Computed values

transition-state theory on r²SCAN+rVV10 gives the reaction OH* + EtOH → OEt* + H2O (EtOH = ethanol) on wurtzite CoO(0001) with 5.7 bridging OH per nm² (a model of cobalt's native oxide) (1.40 nm² cell, gas at 10 Pa) (remark: this method missed its lab check on sticking probabilities; an upper limit; includes a rearrangement of the surface; no saddle was found) a log10 of the site-normalized net reaction rate in s⁻¹ at 150 °C, with competing channels neglected of 4.6, a log10 of the site-normalized net reaction rate in s⁻¹ at 250 °C, with competing channels neglected of 4.5, a log10 of the site-normalized net reaction rate in s⁻¹ at 350 °C, with competing channels neglected of 4.5 and a log10 of the site-normalized net reaction rate in s⁻¹ at 450 °C, with competing channels neglected of 4.4. optB88-vdW//r²SCAN+rVV10 gives the reaction Ru(dmbd)(CO)3 → RuC9H10O3* (in which its C bonds to the surface's O; Ru(dmbd)(CO)3 = tricarbonyl(2,3-dimethylbutadiene)ruthenium) on bare amorphous HfO2 (1.19 nm² cell) (remark: r2SCAN+rVV10 missed its lab check on barriers; one patch of a glass that a learned potential made) an activation energy from the adsorbed state of 0.58 eV and a saddle-point energy relative to the isolated reactants of -0.72 eV. transition-state theory on optB88-vdW//r²SCAN+rVV10 predicts that the reaction O-[C3H9Si]* + MoCl5 → O-MoCl4* + [C3H9Si]Cl at a full inhibitor layer of (dimethylamino)trimethylsilane (bound by SiMe3(NMe2) + H* → SiC3H9* + C2H7N; 2.3 per nm²), less one molecule per cell, on hydroxylated rutile SnO2(110) (4.7 terminal and 4.7 bridging OH per nm²) (lateral cell area 1.29 nm², under 10 Pa of gas) (remark: not checked against measurements; a higher saddle may lie on the way; an unconfirmed saddle; sensitive to the slab's thickness; with estimated vibrations) has a log10 of the site-normalized net reaction rate in s⁻¹ at 250 °C, with competing channels neglected of -23.2, a log10 of the site-normalized net reaction rate in s⁻¹ at 400 °C, with competing channels neglected of -17.7 and a log10 of the site-normalized net reaction rate in s⁻¹ at 550 °C, with competing channels neglected of -14.6. optB88-vdW//r²SCAN+rVV10 predicts that the reaction O-[C3H9Si]* + Cu(hfac)2 → O-Cu(hfac)* + [C3H9Si]hfac (Cu(hfac)2 = bis(hexafluoroacetylacetonato)copper) at a full inhibitor layer of (dimethylamino)trimethylsilane (bound by SiMe3(NMe2) + H* → SiC3H9* + C2H7N; 0.7 per nm²) on SiOCH model surface of methylated a-SiO2 (2.8 Si-CH3/nm², 1.4 OH/nm²) (surface cell area 1.45 nm²) (remark: not checked against measurements; an unconfirmed saddle; one patch of a glass that a learned potential made; the slab may have a lower form) has a saddle-point energy relative to the isolated reactants of 0.72 eV. r²SCAN+rVV10 gives the reaction [C5H7O2]* + Ru(tmm)(CO)3 → [C5H7O2]Ru(tmm)(CO)2* + CO (Ru(tmm)(CO)3 = tricarbonyl(trimethylenemethane)ruthenium) at a full inhibitor layer of acetylacetone (enol) (bound by Hacac → C5H7O2* + ½ H2; 2.5 per nm²), less one molecule per cell, on clean Ru(0001) surface (surface cell area 1.57 nm²) (remark: not checked against measurements; a higher saddle may lie on the way; the top may be a constrained point on the way into the layer) a saddle-point energy relative to the isolated reactants of -0.22 eV. transition-state theory on rev-vdW-DF2//r²SCAN+rVV10 gives the reaction Ru(tmm)(CO)3 → Ru(tmm)(CO)2* + CO* (Ru(tmm)(CO)3 = tricarbonyl(trimethylenemethane)ruthenium) at a full inhibitor layer of bis(dimethylamino)dimethylsilane (bound by SiMe2(NMe2)2 → SiC6H17N2* + ½ H2; 2.0 per nm²) on clean Mo(110) surface (lateral cell area 1.54 nm², under 10 Pa of gas) (remark: not checked against measurements; from a constrained structure, not a true saddle; the inhibitors move aside, over an unknown barrier; the rate leaves out the wait in a deeper state, so may be far too fast; the top may be a constrained point on the way into the layer; with estimated vibrations) a log10 of the site-normalized net reaction rate in s⁻¹ at 150 °C, with competing channels neglected of -0.3, a log10 of the site-normalized net reaction rate in s⁻¹ at 250 °C, with competing channels neglected of -0.7 and a log10 of the site-normalized net reaction rate in s⁻¹ at 350 °C, with competing channels neglected of -0.9. r²SCAN+rVV10 gives the reaction Mo(CO)6 → Mo(CO)5* + CO* at a full inhibitor layer of acetic acid (bound by AcOH → C2H3O2* + ½ H2; 5.6 per nm²) on clean (100) surface of TiN (surface cell area 1.78 nm²) a d(Mo–C) of the reacting pair at the TS of 3.26 Å and a d(C–Ti) of the reacting pair at the TS of 4.82 Å. transition-state theory on rev-vdW-DF2//r²SCAN+rVV10 gives the reaction O-[C3H9Si]* + HfCl4 → O-HfCl3* + [C3H9Si]Cl at a full inhibitor layer of (dimethylamino)trimethylsilane (bound by SiMe3(NMe2) + H* → SiC3H9* + C2H7N; 3.3 per nm²) on Si0.5Ge0.5(100) with Si–Ge dimers each carrying OH on the Si and H on the Ge, the OH alternating sides along the row (lateral cell area 1.22 nm², under 10 Pa of gas) (remark: not checked against measurements; a higher saddle may lie on the way; one random arrangement of the alloy; with estimated vibrations) a log10 of the site-normalized net reaction rate in s⁻¹ at 150 °C, with competing channels neglected of -29.2, a log10 of the site-normalized net reaction rate in s⁻¹ at 250 °C, with competing channels neglected of -23.7 and a log10 of the site-normalized net reaction rate in s⁻¹ at 350 °C, with competing channels neglected of -20.0. transition-state theory on rev-vdW-DF2//r²SCAN+rVV10 gives the reaction Al(iBu)3 → C12H26Al* + H* (by C-H scission; Al(iBu)3 = triisobutylaluminium) at a full inhibitor layer of aniline (bound by aniline → C6H6N* + ½ H2; 2.7 per nm²) on bare W(110) (1.48 nm² cell, gas at 10 Pa) (remark: not checked against measurements; with estimated vibrations) a log10 of the rate constant from the adsorbed state in s⁻¹ at 250 °C of -3.2. optB88-vdW//r²SCAN+rVV10 predicts that the reaction WOCl4 → WOCl3* + Cl* at a full inhibitor layer of aniline (bound by aniline + OH* → C6H6N* + H2O; 4.5 per nm²) on amorphous Al2O3 with 7.2 OH per nm² (1.11 nm² cell) (remark: not checked against measurements; from a constrained structure, not a true saddle; one patch of a glass that a learned potential made; the slab has a lower form) has a saddle-point energy relative to the isolated reactants of 3.77 eV, an activation energy from the adsorbed state of 4.45 eV and a change in transition-state energy due to the inhibitor (inhibited − uninhibited, most favorable site on each) of 4.78 eV. transition-state theory on ωB97M-V//r²SCAN+rVV10 predicts that the reaction Si-H* + Hf(MeCp)2Me(OMe) → Si-Hf(MeCp)2Me* + MeOH (Hf(MeCp)2Me(OMe) = methoxo(methyl)bis(methylcyclopentadienyl)hafnium) on hydrogen-terminated silicon (110) surface with one H atom on each topmost Si (lateral cell area 1.25 nm², under 10 Pa of gas) (remark: r2SCAN+rVV10 missed its lab check on sticking probabilities; a lower path may exist; the saddle may be that of another motion; with estimated vibrations) has a log10 of the rate constant from the adsorbed state in s⁻¹ at 250 °C of -10.0. r²SCAN+rVV10 predicts that the reaction C2H3O2* → CH3* + CO2 at a full inhibitor layer of acetic acid (bound by AcOH → C2H3O2* + ½ H2; 5.2 per nm²) on uncovered cubic TaN(100) in a distorted form (surface cell area 1.54 nm²) (remark: this method missed its lab check on layers' densities and losses; a higher saddle may lie on the way; the ideal slab's distortion is peculiar to this cell) has a kinetic barrier of 2.79 eV. optB88-vdW//r²SCAN+rVV10 gives the reaction O-H* + MoO2Cl2 → O-MoO2Cl* + HCl at a full inhibitor layer of pyridine (bound by pyridine → C5H4N* + H*; 2.0 per nm²), less one molecule per cell, on native oxide of molybdenum, modeled as amorphous MoO3 with 4.1 OH per nm² (surface cell area 1.46 nm²) (remark: not checked against measurements; a lower path may exist; from a constrained structure, not a true saddle; its electronic state is in doubt; one patch of a glass that a learned potential made; the constraint may raise the top) an activation energy from the adsorbed state of 1.08 eV. transition-state theory on rev-vdW-DF2//r²SCAN+rVV10 gives the reaction MoO2(acac)* + H2 → MoHO(OH)(acac)* on Cu2O(100) with 5.6 bridging OH per nm² (a model of copper's native oxide), carrying the product of O-H* + MoO2(acac)2 → O-MoO2(acac)* + Hacac (lateral cell area 1.43 nm², under 10 Pa of gas) (remark: not checked against measurements; the precursor's own reaction is doubtful; the product can fall back, so it assumes a further step that takes 1 s; with estimated vibrations) a log10 of the site-normalized net reaction rate in s⁻¹ at 150 °C, with competing channels neglected of -15.9, a log10 of the site-normalized net reaction rate in s⁻¹ at 250 °C, with competing channels neglected of -15.0, a log10 of the site-normalized net reaction rate in s⁻¹ at 350 °C, with competing channels neglected of -14.4 and a log10 of the site-normalized net reaction rate in s⁻¹ at 450 °C, with competing channels neglected of -14.0. r²SCAN+rVV10 predicts that the reaction Ru(C6H6)(chd) → C12H13Ru* + H* (by C-H scission; Ru(C6H6)(chd) = (benzene)(1,3-cyclohexadiene)ruthenium) at a full inhibitor layer of butanethiol (bound by BuSH → C4H9S* + ½ H2; 6.1 per nm²), less one molecule per cell, on clean Cu(111) surface (surface cell area 1.48 nm²) (remark: not checked against measurements) has a saddle-point energy relative to the isolated reactants of 2.06 eV, an activation energy from the adsorbed state of 2.67 eV, a change in transition-state energy due to the inhibitor (inhibited − uninhibited, most favorable site on each) of 2.08 eV and a reaction energy from the separated reactants to the adsorbed products of 1.63 eV. transition-state theory on rev-vdW-DF2//r²SCAN+rVV10 gives the reaction C4H9S* → C4H9* + S* at a full inhibitor layer of butanethiol (bound by BuSH → C4H9S* + ½ H2; 6.1 per nm²) on clean Co(0001) surface (surface cell area 1.47 nm²) (remark: r2SCAN+rVV10 missed its lab check on layers' densities and losses; other bonds change too; the product can fall back, so it assumes a further step that takes 1 s; the products may lie far above their lowest places; with estimated vibrations) a log10 of the site-normalized net reaction rate in s⁻¹ at 150 °C, with competing channels neglected of -9.8, a log10 of the site-normalized net reaction rate in s⁻¹ at 250 °C, with competing channels neglected of -8.0 and a log10 of the site-normalized net reaction rate in s⁻¹ at 350 °C, with competing channels neglected of -6.7. transition-state theory on HSE06-D3(BJ)//r²SCAN+rVV10 predicts that the reaction N-H* + Hf(NEtMe)4 → N-Hf(NEtMe)3* + HNEtMe (Hf(NEtMe)4 = tetrakis(ethylmethylamido)hafnium) on amorphous Si3N4 with 4.3 F and 4.3 NH per nm² (1.16 nm² cell, gas at 10 Pa) (remark: r2SCAN+rVV10 missed its lab check on sticking probabilities; crowded by its periodic images; its edge-sharing tetrahedra may be unusually reactive; one patch of a glass that a learned potential made; the slab has a lower form; with estimated vibrations) has a log10 of the site-normalized net reaction rate in s⁻¹ at 150 °C, with competing channels neglected of 4.0, a log10 of the site-normalized net reaction rate in s⁻¹ at 250 °C, with competing channels neglected of 2.8, a log10 of the site-normalized net reaction rate in s⁻¹ at 350 °C, with competing channels neglected of 1.8 and a log10 of the site-normalized net reaction rate in s⁻¹ at 450 °C, with competing channels neglected of 1.0. optB88-vdW//r²SCAN+rVV10 gives the reaction Ru(acac)3 → C15H20O6Ru* + H* (by C-H scission; Ru(acac)3 = tris(acetylacetonato)ruthenium) on clean Pt(111) surface (surface cell area 1.67 nm²) (remark: not checked against measurements; its electronic state is in doubt) a reaction energy from the separated reactants to the adsorbed products of -2.38 eV. transition-state theory on HSE06-D3(BJ)//r²SCAN+rVV10 predicts that the reaction O-H* + RuCp2 → O-Ru(C5H5)* + CpH (RuCp2 = bis(cyclopentadienyl)ruthenium) on 4H-SiC(0001) with each outermost Si atom capped by a single OH (lateral cell area 0.98 nm², under 10 Pa of gas) (remark: r2SCAN+rVV10 missed its lab check on sticking probabilities; a lower path may exist; on the hexagonally stacked one of this polytype's two terraces) has an Arrhenius parameter Ea for the rate constant from the adsorbed state at 250 °C of 3.03 eV, a log10 of the rate constant from the adsorbed state in s⁻¹ at 250 °C of -16.8, a log10 of the back-reaction rate constant in s⁻¹ at 250 °C of -1.4 and a log10 of the reactive sticking coefficient at 250 °C of -28.4.